Calculated properties

inward-diffusion transition state of N at the stepped Rh(211) surface, the weakest-bound atom of a 9.9 N atoms/nm² adlayer (7 per cell), others kept on the surface, between its most stable site within 2.15 Å below the surface and that 2.15–4.3 Å deep | rev-vdW-DF2 (remark: a whole plane shifted sideways, so it may depend on the slab's size) | Δz of N from the topmost clean-surface atoms (positive outward) -2.24 Å | distance between N and the closest Rh atom 1.82 Å | shortest distance from this nitrogen atom to another nitrogen atom of the layer 3.71 Å | Bader charge on N -0.73 e
atomic N on the Nb(110) surface, 1.6 N atoms/nm², most stable site | rev-vdW-DF2 | Δz of N from the topmost clean-surface atoms (positive outward) 0.21 Å | distance between N and the closest Nb atom 2.01 Å | Bader charge on N -1.54 e
transition state of nitrogen in-diffusion at the (10-10) surface of ruthenium, weakest-bound N_ads of 7 per cell (10.1 atoms nm⁻²), between its minimum-energy sites on the surface and in the first 2.15 Å below, coadsorbates staying on the surface | rev-vdW-DF2 (remark: the saddle leads to a state with another adatom moved) | Δz of N from the topmost clean-surface atoms (positive outward) -0.33 Å | distance between N and the closest Ru atom 1.90 Å | shortest distance from this nitrogen atom to another nitrogen atom of the layer 3.13 Å | Bader charge on N -0.95 e
subsurface interstitial N under the Sc-terminated ScSi(010) surface, axes c < a < b, 1.7 N atoms/nm², most stable site 2.15 to 4.3 Å deep | rev-vdW-DF2 (remark: run without spin, though it may be magnetic) | Δz of N from the topmost clean-surface atoms (positive outward) -3.21 Å | distance between N and the closest Si atom 1.93 Å | distance between N and the closest Sc atom 2.12 Å | Bader charge on N -1.83 e
N at a subsurface interstitial site of Mo(111), N adlayer at 5.8 at./nm² (3 at./cell), most weakly held atom buried at its energetically preferred site 2.15–4.3 Å down, rest of the layer still on the surface | rev-vdW-DF2 | Δz of N from the topmost clean-surface atoms (positive outward) -4.23 Å | distance between N and the closest Mo atom 1.96 Å | shortest distance from this nitrogen atom to another nitrogen atom of the layer 5.22 Å | Bader charge on N -1.45 e
N at a subsurface interstitial site of W(100), 1.2 × 10¹⁴ N atoms/cm², most stable position in the 2.15–4.3 Å depth range | rev-vdW-DF2 | Δz of N from the topmost clean-surface atoms (positive outward) -3.14 Å | distance between N and the closest W atom 1.94 Å | Bader charge on N -1.53 e